According to LAK on r2SCAN geometries, a Zn atom (bonded to 4 O at 1.91 to 2.22 Å) in amorphous InGaZnO4 of low density (5.24 g/cm³) (defect-free, quenched sample 3) (remark: such values missed their lab check; a learned potential made the glass; the sign means little, as η is near 1) has an electric quadrupole interaction constant C_Q(⁶⁷Zn) of 31.9 MHz.